{"formula": "orthorhombic NbB(010) grown on rhombohedral Bi4Te3(01-15)", "xc": "r2SCAN+rVV10", "shortest interfacial contact distance [Å]": 2.75, "interfacial dipole [eV]": 0.181}
{"formula": "trigonal Ta2C(10-10) grown on hexagonal AlN(10-10)", "xc": "r2SCAN+rVV10", "remark": "this method failed a lab check: work of separation", "work of separation per unit area [J m-2]": 4.50}
{"formula": "interface between Nb3Pt and HfO2", "xc": "r2SCAN with HSE06 band edges", "remark": "a learned potential made the glass; doubtful", "p-type Schottky barrier height [eV]": 4.06}
{"formula": "β-(Al0.375Ga0.625)2O3/β-(Al0.125Ga0.875)2O3 on β-Al1.25In0.5Ga0.25O3(010)", "xc": "a dielectric-dependent hybrid + spin-orbit coupling", "ΔEc (β-(Al0.125Ga0.875)2O3 relative to β-(Al0.375Ga0.625)2O3) [eV]": -0.518, "calculated energy gap of β-(Al0.375Ga0.625)2O3 [eV]": 5.71, "calculated energy gap of β-(Al0.125Ga0.875)2O3 [eV]": 5.20}
{"formula": "TiAl-terminated Ti3AlC(001)–La(111) interface", "xc": "r2SCAN+rVV10", "interface separation energy [J m-2]": 2.13, "Wad (capped at 2γ_metal) [J m-2]": 1.70, "Young contact angle θY [°]": 0, "interfacial separation [Å]": 2.60}
{"formula": "trigonal BaMg2Sb2(0001)/cubic BaSnO3(100) heterojunction", "xc": "r2SCAN+rVV10 with HSE06 band edges", "ΔEv (BaMg2Sb2 relative to BaSnO3) [eV]": 2.83, "ΔEc (BaMg2Sb2 relative to BaSnO3) [eV]": 1.41}
{"formula": "tetragonal Ba4Sb2O(001) grown on cubic Si(100), coincidence cell 4", "xc": "r2SCAN+rVV10", "shortest interfacial contact distance [Å]": 2.71, "interfacial dipole [eV]": -1.64}
{"formula": "cubic MgPd(111) grown on α2-Ti3Al(0001)", "xc": "r2SCAN+rVV10", "work of separation per unit area [J m-2]": 3.42, "shortest interfacial contact distance [Å]": 2.42, "junction contact potential [eV]": 0.0822}
{"formula": "fcc Au(110) grown on cubic Cu3TaSe4(110), coincidence cell 2", "xc": "r2SCAN+rVV10", "remark": "this method failed a lab check: work of separation", "work of separation per unit area [J m-2]": 1.27}
{"formula": "cubic ScSe(100) grown on orthorhombic La2TiO5(100)", "xc": "r2SCAN+rVV10", "shortest interfacial contact distance [Å]": 1.96, "interfacial dipole [eV]": 1.19}
{"formula": "cubic ZnSe(100)/tetragonal Sr3Ti2O7(001) heterojunction", "xc": "r2SCAN+rVV10 with HSE06 band edges", "ΔEv (ZnSe relative to Sr3Ti2O7) [eV]": 1.52, "ΔEc (ZnSe relative to Sr3Ti2O7) [eV]": 0.412}
{"formula": "trigonal HfTe2(0001) grown on rhombohedral LaAlO3(0001)", "xc": "r2SCAN+rVV10", "shortest interfacial contact distance [Å]": 3.04, "interfacial dipole [eV]": 0.122}
{"formula": "InSe(0001) (P-6m2)/tetragonal BaSe3(101) heterojunction", "xc": "r2SCAN+rVV10 with HSE06 band edges", "ΔEv (InSe relative to BaSe3) [eV]": -0.279, "ΔEc (InSe relative to BaSe3) [eV]": -1.04}
{"formula": "CaMg5Bi4", "sg": "P-3m1, no. 164", "xc": "DFT-r2SCAN", "−ΔE for reaction with Mg(s) [eV per Mg atom]": 0.00, "weight gain in the first step of magnesium uptake [%]": 0.0}
{"formula": "zinc-blende ZnTe(110) grown on cubic Ag2O(110)", "xc": "r2SCAN+rVV10", "work of separation per unit area [J m-2]": 0.873, "shortest interfacial contact distance [Å]": 1.88, "interfacial dipole [eV]": 0.302}
{"formula": "brownmillerite Ba2In2O5(100)/cubic BaSnO3(110) heterojunction, coincidence cell 2", "xc": "r2SCAN+rVV10 with HSE06 band edges", "ΔEv (Ba2In2O5 relative to BaSnO3) [eV]": 2.06, "ΔEc (Ba2In2O5 relative to BaSnO3) [eV]": 1.66}
{"formula": "hexagonal Mg(10-10) grown on TiO2(101) (I41/amd)", "xc": "r2SCAN+rVV10", "shortest interfacial contact distance [Å]": 1.94, "interfacial dipole [eV]": -1.30}
{"formula": "rhombohedral MoS2(0001)/trigonal BaMg2P2(0001) heterojunction", "xc": "r2SCAN+rVV10 with HSE06 band edges", "ΔEv (MoS2 relative to BaMg2P2) [eV]": -0.515, "ΔEc (MoS2 relative to BaMg2P2) [eV]": -0.861}
{"formula": "cubic CdTe(111)A grown on rhombohedral Bi2Te3(0001), coincidence cell 2", "xc": "r2SCAN+rVV10", "work of separation per unit area [J m-2]": 0.344, "shortest interfacial contact distance [Å]": 3.18, "interfacial dipole [eV]": 0.170}
{"formula": "tetragonal Nb5Ge3(101) grown on antifluorite K2Te(111)", "xc": "r2SCAN+rVV10", "shortest interfacial contact distance [Å]": 2.99, "interfacial dipole [eV]": 2.64}
{"formula": "cubic InP(110) grown on hexagonal MoSe2(0001)", "xc": "r2SCAN+rVV10", "work of separation per unit area [J m-2]": 0.273, "shortest interfacial contact distance [Å]": 3.36, "interfacial dipole [eV]": 0.0470}
{"formula": "film of Ga on AlGaAs2(001)", "xc": "r2SCAN with HSE06 band edges", "remark": "this method failed a lab check: a barrier's change between two contacts on one III–V crystal; this method failed a lab check: a barrier's change between two nitrides or other such compounds on Si or Ge", "n-type Schottky barrier height [eV]": 1.08, "p-type Schottky barrier height [eV]": 0.660}
{"formula": "Fm-3m Pt(111) on R-3m RbYS2(10-14)", "xc": "r2SCAN+rVV10 with HSE06 band edges", "remark": "this method failed a lab check: a barrier's change between two metals on one substrate", "n-type Schottky barrier height [eV]": 1.34, "p-type Schottky barrier height [eV]": 1.88}
{"formula": "triclinic HfZrO4(001) [baddeleyite (001)]/ferroelectric orthorhombic HfO2(100) heterojunction", "xc": "r2SCAN+rVV10 with HSE06 band edges", "ΔEv (HfZrO4 relative to HfO2) [eV]": 0.0302, "ΔEc (HfZrO4 relative to HfO2) [eV]": -0.642}
{"formula": "cubic SiGe(110) grown on orthorhombic Sr2Nb2O7(010), coincidence cell 2", "xc": "r2SCAN+rVV10", "work of separation per unit area [J m-2]": 0.499, "shortest interfacial contact distance [Å]": 1.71, "interfacial dipole [eV]": 0.951}
{"formula": "bcc Ta(110) grown on orthorhombic SrHfO3(010), coincidence cell 3", "xc": "r2SCAN+rVV10", "shortest interfacial contact distance [Å]": 2.03, "interfacial dipole [eV]": 2.27}
{"formula": "cubic ZrN(100) grown on β-Lu2Si2O7(110)", "xc": "r2SCAN+rVV10", "remark": "this method failed a lab check: work of separation", "work of separation per unit area [J m-2]": 1.62}
{"formula": "cubic CdTe(100) grown on L-Mg2NF(001)", "xc": "r2SCAN+rVV10", "work of separation per unit area [J m-2]": 0.613, "shortest interfacial contact distance [Å]": 2.28, "interfacial dipole [eV]": 1.18}
{"formula": "rock-salt MgO(100) grown on tetragonal Ba3In2O6(001)", "xc": "r2SCAN+rVV10", "work of separation per unit area [J m-2]": 0.814, "shortest interfacial contact distance [Å]": 2.12, "interfacial dipole [eV]": 1.37}
{"formula": "bcc Ta(110) grown on trigonal CaZn2As2(0001)", "xc": "r2SCAN+rVV10", "remark": "this method failed a lab check: work of separation", "work of separation per unit area [J m-2]": 2.37}
{"formula": "fcc Pt(110) grown on cubic antiperovskite Ca3PN(110)", "xc": "r2SCAN+rVV10", "remark": "this method failed a lab check: work of separation", "work of separation per unit area [J m-2]": 3.03}
{"formula": "cubic C(110) grown on ferroelectric orthorhombic ZrO2(100), coincidence cell 4", "xc": "r2SCAN+rVV10", "shortest interfacial contact distance [Å]": 1.40}